reaction Ir(MeCp)(chd)* → Ir(cyclo[CH2CHCHCHCHCH])(MeCp)* + H* on Ir(211) precovered with 5.5 H per nm², 1.82 nm² cell, chd: 1,3-cyclohexadiene by harmonic transition-state theory on rev-vdW-DF2 (remark: this method missed its lab check on clean surfaces' barriers; an adsorbate's ring lies on the surface, and has nearly left its metal; may be too fast, as any rise to the separated fragments isn't counted) => log10 of the forward rate constant in s⁻¹ (200 °C) 8.2, log10 of the forward rate constant in s⁻¹ (300 °C) 9.0, log10 of the forward rate constant in s⁻¹ (400 °C) 9.6
reaction Rh(Me-amd)(CO)2* → Rh(Me-amd)(CO)* + CO* on Rh(111) precovered with 10.2 H per nm², 1.57 nm² cell, Me-amd: N,N'-dimethylacetamidinate by harmonic transition-state theory on optB88-vdW//rev-vdW-DF2 (remark: the same calculation in rev-vdW-DF2 missed its lab check on clean surfaces' barriers; a ligand is bound by another atom than usual; may be too fast, as any rise to the separated fragments isn't counted) => log10 of the forward rate constant in s⁻¹ (200 °C) 12.0, log10 of the forward rate constant in s⁻¹ (300 °C) 12.1, log10 of the forward rate constant in s⁻¹ (400 °C) 12.2
reaction MoHCp2Cl* → MoCp2Cl* + H* on Mo(110) by harmonic transition-state theory on r2SCAN+rVV10//rev-vdW-DF2 (remark: the same calculation in rev-vdW-DF2 missed its lab check on barriers; an adsorbate's ring lies on the surface, and has nearly left its metal) => log10 of the forward rate constant in s⁻¹ (200 °C) 11.1, log10 of the forward rate constant in s⁻¹ (300 °C) 11.5, log10 of the forward rate constant in s⁻¹ (400 °C) 11.8, log10 of the backward rate constant in s⁻¹ (300 °C, per site at unit coverages) 11.2
the reaction CH3CH2I* → C2H5* + I* on Ru(0001) precovered with 5.9 Cl per nm², 1.02 nm² cell by harmonic transition-state theory on RPBE//rev-vdW-DF2 => log10 of the forward rate constant in s⁻¹ (200 °C) -0.8, log10 of the forward rate constant in s⁻¹ (300 °C) 1.5, log10 of the forward rate constant in s⁻¹ (400 °C) 3.2, log10 of the backward rate constant in s⁻¹ (300 °C, per site at unit coverages) -2.4
reaction HfCp(NH)Cl2* → HfCpCl2* + NH* on Hf/N-terminated HfN(100) by harmonic transition-state theory on RPBE//rev-vdW-DF2 => log10 of the forward rate constant in s⁻¹ (200 °C) -4.4, log10 of the forward rate constant in s⁻¹ (300 °C) -1.4, log10 of the forward rate constant in s⁻¹ (400 °C) 0.7, log10 of the backward rate constant in s⁻¹ (300 °C, per site at unit coverages) 6.7
AlHI2(ads) → AlI2(ads) + H(ads) on Al-terminated Ni2Al3(10-11) by harmonic transition-state theory on r2SCAN+rVV10//rev-vdW-DF2 (remark: the same calculation in rev-vdW-DF2 missed its lab check on barriers) => log10 of the forward rate constant in s⁻¹ (200 °C) 6.4, log10 of the forward rate constant in s⁻¹ (300 °C) 7.5, log10 of the forward rate constant in s⁻¹ (400 °C) 8.3, log10 of the backward rate constant in s⁻¹ (300 °C, per site at unit coverages) 9.6, log10 of the reaction probability per collision from the gas (300 °C) 0.0
Si2H6* → SiH3SiH2* + H* on Cl-precovered, Si-terminated CoSi2(111) (9.9 Cl/nm²), surface cell area 1.12 nm² by harmonic transition-state theory on optB88-vdW//rev-vdW-DF2 (remark: the same calculation in rev-vdW-DF2 missed its lab check on clean surfaces' barriers; the surface itself rearranges; the layer has a lower arrangement that the search missed; the layer rearranges into a higher form than its reference, and a lower one may exist; may include a further rebuilding of the surface; a lower path may have been missed) => log10 of the forward rate constant in s⁻¹ (200 °C) -8.3, log10 of the forward rate constant in s⁻¹ (300 °C) -4.9, log10 of the forward rate constant in s⁻¹ (400 °C) -2.6
the reaction RuCl2(CO)3* → RuCl2(CO)2* + CO* on Al-terminated RuAl(100) precovered with 3.7 C2H5 per nm², 1.07 nm² cell by harmonic transition-state theory on rev-vdW-DF2 (remark: this method missed its lab check on clean surfaces' barriers; the layer rearranges into a higher form than its reference, and a lower one may exist; may be too fast, as any rise to the separated fragments isn't counted) => log10 of the forward rate constant in s⁻¹ (200 °C) 2.7, log10 of the forward rate constant in s⁻¹ (300 °C) 4.2, log10 of the forward rate constant in s⁻¹ (400 °C) 5.3
Al(C2H5)Cl2* → Al(C2H5)Cl* + Cl* over the clean Al-terminated D023-ZrAl3(110) surface by harmonic transition-state theory on r2SCAN+rVV10//rev-vdW-DF2 (remark: the same calculation in rev-vdW-DF2 missed its lab check on barriers) => log10 of the forward rate constant in s⁻¹ (200 °C) 11.2, log10 of the forward rate constant in s⁻¹ (300 °C) 11.5, log10 of the forward rate constant in s⁻¹ (400 °C) 11.7, log10 of the backward rate constant in s⁻¹ (300 °C, per site at unit coverages) 11.2, log10 of the reaction probability per collision from the gas (300 °C) 0.0
CH2CCH* → CHCCH* + H* on the Mo/Si-terminated (110) surface of tetragonal MoSi2 by harmonic transition-state theory on RPBE//rev-vdW-DF2 => log10 of the forward rate constant in s⁻¹ (200 °C) 4.9, log10 of the forward rate constant in s⁻¹ (300 °C) 6.3, log10 of the forward rate constant in s⁻¹ (400 °C) 7.3, log10 of the backward rate constant in s⁻¹ (300 °C, per site at unit coverages) 7.9